Crystal & Space group & Method & Volume per atom [Å3/atom] \\
\hline
NbS3-I & P-1 & r2SCAN+rVV10 & 19.2 \\